First-principles data

formula	symmetry	system	method	result
MgCu4P2	P4_2/mnm, #136	-	DFT (r2SCAN)	formation energy -0.26 eV/atom
Cd2Be4Se3Te3	P3m1, #156	-	DFT (PBEsol)	volume 23.0 Å³/atom
In3GaP2Sb2	Pm, #6	using the In3GaAs2Sb2 cell parameters	DFT (r2SCAN)	density of states within about 0.2 eV of the Fermi level 0.076 states/eV per atom
CaBiSe2Br	C2/m, #12	(001)-plane biaxial strain: +1.5%	N12	mean electron effective mass 0.29 m_e